First-principles data

crystal  space group  system  functional  result
AuAg4Ga  Amm2  neutral Ag vacancy (site 3 of 4), 36-atom cell, from the pure elements  GGA-PBEsol  formation energy 0.7 eV
La3Co  Pnma  (0 0 1) surface, 9.7 Å thick film  AM05  density of states within about 0.2 eV of the Fermi energy 1.375 states/eV per atom